Calculated properties

bare Ru(0001), C atom (in C2H5S; bonded to 3 H and C) of the adsorbed product of the step EtSH → SEt* + H* (EtSH dissociates at a bond to H), coverage 0.99 per nm²; RPBE ΔSCF on r2SCAN+rVV10 geometries (remark: its lab check passed, but had no case like this; the product may have lower forms); C 1s core-electron binding energy (CEBE) from E$_F$ on a scale anchored to one measured line: 285.02 eV
amorphous InGaZnO4 of low density (5.24 g/cm³), Zn atom (bonded to 3 O; to 4 O without the defect; 2.62 Å from the defect) at an O vacancy holding two H (charge +2; as one H on metal and a hydroxyl; the missing O was bonded to 2 Ga and 2 Zn; nearest metals Ga at 1.8 Å, Ga at 1.9 Å, Zn at 2.6 Å, Zn at 3.4 Å and Zn at 3.6 Å); LAK on r2SCAN geometries (remark: such values missed their lab check; a learned potential made the glass; includes a lasting rearrangement of the glass); ⁶⁷Zn NQCC (C_Q): 54.5 MHz